Relaxed structures from a DFT study of the P vacancy at the P core of the Lomer edge dislocation in InP (F-43m)

They can include metastable forms and reference structures, such as a clean host or a free molecule. Learned potentials proposed many of the starting structures, and made any amorphous part.

The defect in the dipole's cell (In280P279, charge +1), relaxed in r2SCAN:
559
Lattice="20.6708 -20.9767 -2.0937 20.6722 20.9767 2.0832 0 0 16.707" pbc="T T T"
In 20.745 -18.749 0.001
P 18.788 -17.181 0.002
P 22.899 -17.239 -0.004
In 21.273 -12.767 -0.004
In 25.411 -12.782 -0.006
In 17.21 -12.673 -0.006
In 13.134 -12.488 -0.014
P 23.354 -11.254 -0.006
P 27.561 -11.319 -0.007
P 19.277 -11.214 -0.004
P 11.024 -11.128 -0.005
P 15.23 -11.125 -0.004
In 8.923 -6.985 -0.001
In 13.118 -6.984 -0.003
In 17.187 -6.851 -0.003
In 21.194 -6.754 -0.005
In 25.349 -6.728 -0.007
In 29.583 -6.6 -0.008
In 33.787 -6.589 -0.01
P 11.02 -5.622 -0.002
P 6.945 -5.445 -0.001
P 15.095 -5.443 -0.003
P 19.111 -5.237 -0.004
P 23.216 -5.229 -0.006
P 27.392 -5.165 -0.007
P 35.958 -5.119 -0.011
P 31.684 -4.995 -0.009
In 9.106 -1.537 -0.002
In 12.939 -1.533 -0.003
In 1.603 -0.771 0
In 5.668 -0.843 -0.001
In 16.38 -0.84 -0.004
In 20.444 -0.773 -0.005
In 24.586 -0.745 -0.006
In 38.804 -0.732 -0.011
In 28.851 -0.539 -0.007
P 33.998 -1.906 1.939
In 33.513 2.535 1.856
In 29.907 2.615 1.911
In 36.071 -3.528 2.021
In 31.68 -3.385 2.044
P 29.298 -2.091 2.05
P 31.746 4.3 1.998
P 20.248 -20.199 2.08
In 23.142 -15.766 2.087
In 19.027 -15.735 2.093
P 25.299 -14.296 2.081
P 21.128 -14.237 2.088
P 17.108 -14.112 2.076
In 19.291 -9.77 2.085
In 23.366 -9.755 2.084
In 27.555 -9.764 2.081
In 31.694 -9.76 2.079
In 11.022 -9.736 2.084
In 15.222 -9.736 2.089
P 8.921 -8.362 2.095
P 13.122 -8.36 2.094
P 17.258 -8.27 2.085
P 21.303 -8.229 2.085
P 25.444 -8.245 2.083
P 29.621 -8.167 2.077
In 11.021 -4.262 2.087
In 7.028 -4.06 2.106
In 15.011 -4.057 2.104
In 18.893 -3.783 2.089
In 22.995 -3.75 2.087
In 27.239 -3.65 2.081
P 5.268 -2.284 2.093
P 16.772 -2.281 2.091
P 20.854 -2.222 2.084
P 25.006 -2.21 2.08
P 38.366 -2.187 2.07
In 8.548 2.04 2.127
In 13.505 2.043 2.125
In 4.245 2.205 2.103
In 17.81 2.207 2.099
In 21.987 2.226 2.088
In 26.076 2.263 2.076
In 37.354 2.288 2.072
P 11.026 3.251 2.095
P 6.499 3.625 2.083
P 15.555 3.627 2.081
P 19.83 3.737 2.086
P 23.958 3.779 2.085
P 27.841 4.026 2.071
P 35.556 4.017 2.055
In 8.953 8.052 2.088
In 13.097 8.053 2.087
In 17.308 8.2 2.084
In 21.443 8.214 2.083
In 25.507 8.304 2.082
In 29.594 8.476 2.073
P 11.024 9.647 2.086
P 15.157 9.664 2.084
P 19.361 9.734 2.084
P 23.44 9.766 2.083
P 27.497 9.841 2.081
In 25.526 14.122 2.083
In 21.511 14.232 2.083
In 17.34 14.287 2.084
P 23.601 15.738 2.083
P 19.488 15.761 2.083
P 9.115 -2.651 2.19
P 12.924 -2.648 2.188
P 35.953 -5.089 4.118
P 31.692 -4.989 4.13
In 28.958 -0.651 4.15
In 34.409 -0.65 4.146
P 36.697 0.844 4.147
P 30.571 1.365 4.131
P 32.786 1.354 4.098
In 27.709 5.461 4.148
In 35.681 5.457 4.139
In 31.73 5.696 4.074
P 29.636 7.054 4.138
P 33.79 7.087 4.148
In 20.713 -18.757 4.171
P 18.736 -17.212 4.17
P 22.873 -17.248 4.171
In 21.268 -12.768 4.176
In 25.408 -12.784 4.17
In 17.2 -12.683 4.167
In 13.122 -12.506 4.159
P 23.35 -11.256 4.172
P 27.558 -11.319 4.169
P 19.268 -11.219 4.171
P 11.023 -11.135 4.171
P 15.218 -11.14 4.172
In 8.943 -6.969 4.188
In 13.098 -6.968 4.187
In 17.187 -6.859 4.178
In 21.194 -6.755 4.176
In 25.353 -6.727 4.173
In 29.59 -6.599 4.157
In 33.796 -6.584 4.153
P 11.02 -5.586 4.205
P 6.941 -5.461 4.192
P 15.099 -5.458 4.19
P 19.111 -5.242 4.177
P 23.219 -5.232 4.176
P 27.398 -5.163 4.17
In 9.657 -1.172 4.243
In 12.386 -1.169 4.242
In 1.571 -0.764 4.177
In 5.713 -0.844 4.189
In 16.331 -0.842 4.187
In 20.471 -0.764 4.173
In 24.675 -0.732 4.164
In 38.703 -0.717 4.159
P 7.928 0.633 4.185
P 14.118 0.635 4.184
P 3.763 0.748 4.177
P 18.282 0.75 4.174
P 22.467 0.775 4.17
P 26.68 0.83 4.162
In 11.026 4.855 4.192
In 6.673 5.128 4.177
In 15.379 5.13 4.175
In 19.581 5.213 4.175
In 23.702 5.237 4.173
P 8.928 6.478 4.176
P 13.123 6.48 4.175
P 17.423 6.685 4.171
P 21.597 6.74 4.173
P 25.613 6.87 4.167
In 15.157 11.223 4.17
In 19.339 11.239 4.171
In 23.42 11.211 4.17
In 27.497 11.234 4.174
P 25.459 12.702 4.17
P 13.09 12.819 4.168
P 17.258 12.757 4.167
P 21.408 12.756 4.172
In 19.702 17.24 4.175
In 23.816 17.192 4.177
P 21.855 18.755 4.171
P 29.624 -8.165 6.248
In 36.121 -3.636 6.246
In 31.684 -3.484 6.248
P 38.348 -2.192 6.249
P 34.02 -2.097 6.25
In 37.29 2.239 6.243
In 29.926 2.736 6.231
In 33.464 2.743 6.213
P 35.576 4.052 6.247
P 31.695 4.457 6.238
In 29.608 8.45 6.231
In 17.33 14.298 6.242
P 20.242 -20.204 6.259
In 19.008 -15.753 6.26
In 23.133 -15.771 6.259
P 25.289 -14.295 6.258
P 21.113 -14.249 6.259
P 17.112 -14.106 6.261
In 19.285 -9.777 6.262
In 23.367 -9.754 6.26
In 27.557 -9.763 6.254
In 31.697 -9.759 6.252
In 11.02 -9.746 6.267
In 15.211 -9.746 6.266
P 8.925 -8.366 6.273
P 13.117 -8.366 6.272
P 17.252 -8.281 6.264
P 21.299 -8.234 6.262
P 25.446 -8.245 6.26
In 11.022 -4.142 6.273
In 7.054 -4.024 6.271
In 14.989 -4.021 6.27
In 18.901 -3.774 6.263
In 23.012 -3.739 6.259
In 27.257 -3.649 6.256
P 9.073 -2.592 6.271
P 12.97 -2.591 6.27
P 5.256 -2.284 6.268
P 16.788 -2.282 6.266
P 20.871 -2.22 6.26
P 25.033 -2.202 6.257
P 29.353 -2.102 6.255
In 8.513 2.038 6.277
In 13.536 2.04 6.276
In 4.221 2.196 6.268
In 17.827 2.199 6.265
In 22.005 2.22 6.26
In 26.097 2.242 6.253
P 11.025 3.235 6.265
P 6.471 3.63 6.264
P 15.578 3.633 6.263
P 19.846 3.732 6.261
P 23.979 3.769 6.259
P 27.815 4.05 6.253
In 8.951 8.051 6.265
In 13.1 8.054 6.264
In 17.31 8.2 6.259
In 21.447 8.215 6.261
In 25.513 8.3 6.255
P 11.024 9.646 6.261
P 15.159 9.666 6.259
P 19.363 9.733 6.258
P 23.446 9.765 6.258
P 27.511 9.823 6.252
In 25.527 14.111 6.266
In 21.511 14.23 6.262
P 23.604 15.731 6.265
P 19.488 15.758 6.262
In 20.713 -18.757 8.347
P 18.736 -17.212 8.349
P 22.873 -17.248 8.347
In 21.269 -12.769 8.343
In 25.41 -12.782 8.346
P 23.351 -11.257 8.345
P 27.561 -11.316 8.345
In 13.094 -6.945 8.348
In 17.185 -6.85 8.347
In 21.199 -6.75 8.346
In 25.357 -6.723 8.346
In 29.583 -6.62 8.344
In 33.801 -6.614 8.343
P 11.021 -5.56 8.35
P 15.103 -5.449 8.349
P 19.116 -5.241 8.347
P 23.225 -5.226 8.347
P 27.407 -5.16 8.346
P 35.973 -5.145 8.342
P 31.69 -5.03 8.343
In 16.322 -0.837 8.349
In 20.474 -0.764 8.348
In 24.681 -0.734 8.347
In 38.704 -0.729 8.343
In 28.964 -0.642 8.346
In 34.42 -0.634 8.342
P 14.102 0.623 8.35
P 18.284 0.746 8.349
P 22.474 0.773 8.348
P 26.689 0.829 8.348
P 36.695 0.833 8.343
P 30.582 1.377 8.348
P 32.809 1.384 8.349
In 15.385 5.135 8.35
In 19.584 5.21 8.348
In 23.705 5.231 8.348
In 27.701 5.472 8.348
In 35.687 5.472 8.346
In 31.7 5.782 8.349
P 17.429 6.689 8.349
P 21.6 6.739 8.349
P 25.604 6.875 8.348
P 29.597 7.098 8.348
P 33.798 7.104 8.346
In 15.161 11.225 8.344
In 19.337 11.243 8.342
In 23.424 11.207 8.348
P 13.094 12.821 8.337
P 17.258 12.765 8.334
P 21.412 12.753 8.349
In 19.699 17.248 8.348
In 23.814 17.201 8.35
P 21.846 18.757 8.347
In 17.201 -12.686 8.358
In 13.123 -12.51 8.369
P 19.268 -11.222 8.35
P 11.023 -11.141 8.358
P 15.219 -11.143 8.356
In 8.95 -6.946 8.35
P 6.939 -5.451 8.35
In 9.655 -1.221 8.351
In 12.391 -1.22 8.351
In 1.572 -0.763 8.352
In 5.724 -0.84 8.352
P 7.944 0.621 8.351
P 3.763 0.745 8.352
In 11.025 4.845 8.351
In 6.665 5.132 8.351
P 8.926 6.476 8.351
P 13.123 6.478 8.35
In 27.515 11.213 8.352
P 25.473 12.684 8.35
P 20.249 -20.199 10.438
In 23.143 -15.766 10.43
In 19.028 -15.736 10.426
P 25.3 -14.295 10.435
P 21.128 -14.237 10.431
P 17.107 -14.117 10.447
In 19.293 -9.771 10.434
In 23.368 -9.755 10.433
In 27.558 -9.764 10.436
In 31.696 -9.759 10.435
In 11.023 -9.732 10.439
In 15.219 -9.73 10.434
P 8.922 -8.359 10.431
P 13.121 -8.357 10.429
P 17.261 -8.272 10.433
P 21.305 -8.23 10.433
P 25.447 -8.246 10.432
P 29.624 -8.166 10.441
In 11.022 -4.143 10.427
In 7.053 -4.025 10.43
In 14.99 -4.023 10.429
In 18.901 -3.775 10.433
In 23.012 -3.74 10.435
In 27.257 -3.649 10.436
In 36.122 -3.637 10.438
In 31.684 -3.485 10.438
P 9.073 -2.594 10.431
P 12.97 -2.592 10.431
P 5.256 -2.284 10.435
P 16.788 -2.283 10.432
P 20.871 -2.221 10.436
P 25.033 -2.203 10.438
P 38.348 -2.193 10.436
P 29.353 -2.103 10.437
P 34.02 -2.099 10.432
In 8.513 2.038 10.425
In 13.536 2.04 10.424
In 4.221 2.196 10.437
In 17.828 2.199 10.433
In 22.005 2.22 10.436
In 26.097 2.242 10.443
In 37.289 2.238 10.445
P 11.025 3.235 10.436
P 6.471 3.63 10.439
P 15.578 3.633 10.437
P 19.846 3.732 10.437
P 23.979 3.769 10.437
P 27.816 4.05 10.442
P 35.576 4.051 10.444
In 8.953 8.053 10.435
In 13.101 8.057 10.434
In 17.309 8.203 10.437
In 21.442 8.219 10.435
In 25.512 8.298 10.441
P 11.026 9.651 10.437
P 15.159 9.672 10.436
P 19.359 9.742 10.436
P 23.445 9.763 10.437
P 27.512 9.817 10.447
In 25.533 14.12 10.43
In 21.512 14.235 10.435
In 17.353 14.267 10.436
P 23.603 15.733 10.434
P 19.487 15.761 10.436
In 29.927 2.735 10.467
In 33.465 2.74 10.49
P 31.696 4.456 10.459
In 29.61 8.444 10.469
In 20.746 -18.75 12.517
P 18.789 -17.182 12.517
P 22.9 -17.24 12.521
In 21.273 -12.766 12.522
In 25.412 -12.782 12.522
In 17.212 -12.674 12.526
In 13.134 -12.487 12.537
P 23.355 -11.254 12.522
P 27.562 -11.319 12.523
P 19.278 -11.213 12.525
P 11.024 -11.128 12.529
P 15.231 -11.127 12.523
In 8.942 -6.964 12.517
In 13.1 -6.963 12.516
In 17.191 -6.856 12.522
In 21.197 -6.754 12.521
In 25.354 -6.728 12.52
In 29.589 -6.601 12.532
In 33.796 -6.586 12.532
P 11.021 -5.584 12.497
P 6.939 -5.458 12.512
P 15.103 -5.456 12.511
P 19.114 -5.24 12.521
P 23.221 -5.231 12.52
P 27.399 -5.163 12.522
In 9.658 -1.172 12.458
In 12.387 -1.17 12.458
In 1.572 -0.765 12.528
In 5.713 -0.845 12.515
In 16.331 -0.843 12.512
In 20.471 -0.765 12.523
In 24.675 -0.733 12.53
In 28.96 -0.651 12.543
In 38.702 -0.717 12.526
In 34.404 -0.65 12.534
P 7.928 0.633 12.518
P 14.118 0.634 12.516
P 3.764 0.748 12.528
P 18.282 0.749 12.523
P 22.467 0.775 12.525
P 26.681 0.829 12.532
P 36.697 0.843 12.54
In 11.027 4.856 12.508
In 6.675 5.129 12.525
In 15.379 5.132 12.523
In 19.581 5.214 12.521
In 23.701 5.238 12.522
In 27.711 5.46 12.548
P 8.929 6.48 12.524
P 13.124 6.482 12.523
P 17.423 6.688 12.526
P 21.596 6.743 12.522
P 25.613 6.868 12.529
P 33.791 7.083 12.545
In 15.16 11.224 12.529
In 19.336 11.243 12.53
In 23.419 11.211 12.523
In 27.5 11.239 12.52
P 25.457 12.7 12.52
P 13.094 12.821 12.536
P 17.256 12.764 12.538
P 21.408 12.756 12.523
In 19.699 17.248 12.524
In 23.815 17.2 12.52
P 21.846 18.756 12.523
P 35.954 -5.093 12.564
P 31.692 -4.992 12.555
P 30.575 1.363 12.566
P 32.79 1.358 12.606
In 35.68 5.451 12.556
In 31.737 5.684 12.631
P 29.643 7.046 12.561
P 9.116 -2.649 14.513
P 12.925 -2.648 14.513
P 20.31 -20.187 14.613
In 23.15 -15.766 14.612
In 19.032 -15.73 14.613
P 25.304 -14.294 14.612
P 21.136 -14.236 14.613
P 17.12 -14.101 14.614
In 19.294 -9.77 14.615
In 23.367 -9.755 14.611
In 27.556 -9.764 14.612
In 31.694 -9.759 14.611
In 11.022 -9.732 14.615
In 15.225 -9.732 14.611
P 8.919 -8.359 14.608
P 13.124 -8.359 14.607
P 17.262 -8.267 14.615
P 21.305 -8.228 14.612
P 25.445 -8.245 14.61
P 29.622 -8.167 14.614
In 11.021 -4.26 14.616
In 7.028 -4.058 14.599
In 15.013 -4.056 14.598
In 18.894 -3.782 14.61
In 22.997 -3.75 14.608
In 27.24 -3.65 14.612
In 31.68 -3.39 14.641
P 5.267 -2.283 14.611
P 16.773 -2.281 14.609
P 20.856 -2.222 14.613
P 25.007 -2.21 14.615
P 38.365 -2.187 14.615
P 29.299 -2.091 14.643
In 8.548 2.04 14.576
In 13.505 2.043 14.574
In 4.246 2.205 14.601
In 17.81 2.207 14.597
In 21.987 2.226 14.607
In 26.078 2.263 14.619
In 37.352 2.293 14.615
P 11.027 3.252 14.605
P 6.5 3.625 14.619
P 15.555 3.628 14.617
P 19.83 3.738 14.611
P 23.959 3.778 14.61
P 27.845 4.024 14.625
P 35.541 4.005 14.632
In 8.954 8.052 14.614
In 13.098 8.054 14.613
In 17.307 8.2 14.614
In 21.443 8.215 14.613
In 25.506 8.304 14.612
In 29.594 8.477 14.619
P 11.025 9.648 14.616
P 15.158 9.666 14.616
P 19.361 9.734 14.615
P 23.44 9.768 14.613
P 27.496 9.839 14.609
In 25.523 14.117 14.609
In 21.51 14.231 14.611
In 17.331 14.296 14.63
P 23.6 15.735 14.609
P 19.486 15.759 14.61
In 36.074 -3.535 14.66
P 34 -1.92 14.734
P 31.77 4.279 14.702
In 29.913 2.616 14.786
In 33.517 2.484 14.894
In 34.362 -0.061 16.679
P 7.98 0.656 16.705
P 14.07 0.658 16.703
P 3.772 0.778 16.706
P 18.278 0.778 16.702
P 22.413 0.782 16.702
P 26.546 0.822 16.701
P 36.886 0.874 16.697
P 30.677 1.152 16.704
In 11.026 4.853 16.704
In 6.679 5.133 16.705
In 15.375 5.135 16.703
In 19.575 5.212 16.702
In 23.696 5.238 16.701
In 27.691 5.462 16.701
In 35.702 5.463 16.69
In 31.706 5.756 16.695
P 8.932 6.48 16.704
P 13.12 6.481 16.703
P 17.419 6.686 16.702
P 21.59 6.74 16.701
P 25.601 6.877 16.7
P 29.603 7.079 16.699
P 33.802 7.095 16.699
In 15.157 11.222 16.705
In 19.338 11.239 16.703
In 23.419 11.212 16.702
In 27.496 11.236 16.697
P 25.458 12.704 16.701
P 13.09 12.818 16.707
P 17.257 12.757 16.707
P 21.407 12.756 16.701
In 19.702 17.24 16.697
In 23.815 17.194 16.697
P 21.854 18.757 16.701
